Simulation summary

When a Ta substitutional on Nb (4-fold site) in monoclinic Nb3S [C2] (sublattice concentration 1/24) is calculated with r2SCAN, the lattice constant a is 11.43 Å, the lattice constant b is 10.34 Å, the lattice constant c is 4.872 Å, the mean distance from the doped site to its 4 nearest neighbours is 2.587 Å and the change in volume per atom is -0.067 %. We ran r2SCAN+D3(BJ) on monoclinic Nb2PtSe6 [C2/m] and found that its lattice constant a is 12.55 Å, its lattice constant b is 3.385 Å, its lattice constant c is 10.43 Å, its density is 7.162 g/cm³, its mean distance to the nearest neighbour is 2.524 Å and its β of the conventional cell is 116.6 °. We ran r2SCAN on cubic MoV [Pm-3m] and found that its lattice constant a is 3.060 Å, its density is 8.511 g/cm³, its mean distance to the nearest neighbour is 2.650 Å and its mean distance from Mo to its 8 nearest neighbours is 2.650 Å. We ran r2SCAN on a Cl substitutional on Te in hexagonal As2Sc3Te [P6_3/mmc] (sublattice concentration 1/8) and found that its lattice constant a is 3.944 Å, its lattice constant c is 19.51 Å, its mean distance from the doped site to its 6 nearest neighbours is 2.999 Å and its change in volume per atom is -0.586 %.